Compound, Case, Functional, Remark, "log k2 (Eyring, per bond, k2 in M⁻¹ s⁻¹, 25 °C, infinite dilution)"
"Si–O bond breaking by H2O in the presence of assisting H3PO4 in aqueous solution for Si(CH2NH2)(OH)2–OSiH3, a cluster model of a low-k film or silane monolayer", "extra explicit waters: 3, etchant: 1 M, mechanism: associative", ωB97M-V/SMD//B3LYP-D4, this method missed its lab check, 9.4